DFT results

We ran r2SCAN on Ta2NbO3 (tantalum niobium oxide) [P4/mmm] and found that its theoretical bandgap is 0.0 eV. When Hg4TaCl6 (mercury tantalum chloride) [Pm] (wavelength: 633, thickness: 10) is calculated with r2SCAN+rVV10, the ΔR between polarizations at 633 nm is 60 points. When NbRuH6 (niobium ruthenium hydride) [Fm-3m] is calculated with PBE, the maximum local moment m_max is 0.56 Bohr magnetons, the spontaneous magnetization is 0.13 T, the magnitude of the spin polarization at the Fermi level is 100 % and the energy of the lowest non-ferromagnetic order relative to the ferromagnetic state is 31 meV per magnetic atom. When LaMgSnH (lanthanum magnesium tin hydride) [P-6m2] is calculated with r2SCAN, the energy relative to competing phases is 44 meV/atom. We ran r2SCAN+rVV10 on AgBTe2 [I-42d] (remark: without LO-TO splitting) and found that its top zone-centre optical mode is 524 cm^-1. When ScAuSi (scandium gold silicide) [P-6m2] is calculated with r2SCAN, the ω_max(Γ) without LO-TO splitting is 323 cm^-1, the lowest optical phonon frequency is 86 cm^-1 and the root-mean-square vibrational frequency is 209 cm^-1. When TlNbO3 (thallium niobium oxide) [R3m] is calculated with r2SCAN+rVV10, the atomic volume is 14 A^3/atom. When LuRe2Si2 (lutetium rhenium silicide) [I4/mmm] is calculated with r2SCAN, the calculated density is 12.07 g/cm^3, the energy relative to competing phases is 111 meV/atom, the energy of cohesion is 6.21 eV/atom and the density of states at the Fermi level is 0.71 per eV per atom.